crystal & space group & case & method & remark & result \\
\hline
non-crystalline ScSi & - & melt-and-quench structure, atoms held fixed & r2SCAN + Kubo-Greenwood on PBEsol geometries & this method missed its lab check on glasses; a learned potential made the glass & residual electrical resistivity 239 μΩ cm \\
IrAl & Pm-3m & randomly placed interstitial H atoms, 11.8 per 100 lattice sites, atoms at rest, averaged over directions & PBEsol + Kubo-Greenwood & not checked against measurements; over 15% unsure, as the sampled cells differ; spin-orbit coupling, which is left out, would probably raise it; a cell changed shape, which a film might not allow; not fully relaxed & residual electrical resistivity 44.7 μΩ cm; residual electrical resistivity normalized by defect concentration 3.8 μΩ cm per % of sites \\
Ir & Fm-3m & randomly placed interstitial O atoms, 5.8 per 100 lattice sites, atoms at rest, averaged over directions & LDA + Kubo-Greenwood on PBEsol geometries & not checked against measurements & residual electrical resistivity 28.3 μΩ cm; residual electrical resistivity normalized by defect concentration 4.9 μΩ cm per % of sites \\
cubic Rh & Fm-3m, No. 225 & P randomly substituted for Rh, 12.0 defects per 100 lattice sites, static lattice, directionally averaged & PBEsol + Kubo-Greenwood & not checked against measurements; many defects may have changed form on relaxing & residual electrical resistivity 54.2 μΩ cm; residual electrical resistivity normalized by defect concentration 4.5 μΩ cm per % of sites \\
RuSi & Pm-3m & randomly placed Ru atoms on Si sites, 6.1 per 100 lattice sites, or 12% of the Si sites, atoms at rest, averaged over directions & PBEsol + Kubo-Greenwood & not checked against measurements & residual electrical resistivity 159 μΩ cm; residual electrical resistivity normalized by defect concentration 26 μΩ cm per % of sites \\
RuAl & Pm-3m & randomly placed Ru atoms on Al sites, 2.8 per 100 lattice sites, or 6% of the Al sites, atoms at rest, averaged over directions & PBEsol + Kubo-Greenwood & not checked against measurements; run without spin, though such a defect may be magnetic & residual electrical resistivity 24.4 μΩ cm; residual electrical resistivity normalized by defect concentration 8.6 μΩ cm per % of sites \\
cubic RhAl intermetallic & Pm-3m, No. 221 & Al randomly substituted for Rh, Rh-site fraction 6%, overall site fraction 2.8/100, no phonons, direction-averaged & r2SCAN + Kubo-Greenwood on PBEsol geometries & not checked against measurements; over 15% unsure, as the sampled cells differ & residual electrical resistivity 51.6 μΩ cm; residual electrical resistivity normalized by defect concentration 18 μΩ cm per % of sites \\
non-crystalline Al2Lu & - & melt-and-quench structure, atoms held fixed & LDA + Kubo-Greenwood on PBEsol geometries & the same calculation in r2SCAN missed its lab check on glasses; a learned potential made the glass & residual electrical resistivity 133 μΩ cm \\
non-crystalline Ir65Al35 & - & melt-and-quench structure, atoms held fixed & PBEsol + Kubo-Greenwood & the same calculation in r2SCAN missed its lab check on glasses; a learned potential made the glass & residual electrical resistivity 169 μΩ cm \\
cubic W & Im-3m, No. 229 & C atoms dispersed at random in the lattice interstices, 12.0 defects per 100 lattice sites, static lattice, directionally averaged & PBEsol + Kubo-Greenwood & not checked against measurements; spin-orbit coupling, which is left out, would probably raise it & residual electrical resistivity 62.7 μΩ cm; residual electrical resistivity normalized by defect concentration 5.2 μΩ cm per % of sites \\
hexagonal Ti & P6_3/mmc, No. 194 & P randomly substituted for Ti, 3.1 defects per 100 lattice sites, static lattice, directionally averaged & r2SCAN + Kubo-Greenwood on PBEsol geometries & not checked against measurements & residual electrical resistivity 76.8 μΩ cm; residual electrical resistivity normalized by defect concentration 25 μΩ cm per % of sites \\
cubic Ta & Im-3m, No. 229 & N atoms dispersed at random in the lattice interstices, 3.0 defects per 100 lattice sites, static lattice, directionally averaged & PBEsol + Kubo-Greenwood & not checked against measurements & residual electrical resistivity 13.8 μΩ cm; residual electrical resistivity normalized by defect concentration 4.6 μΩ cm per % of sites \\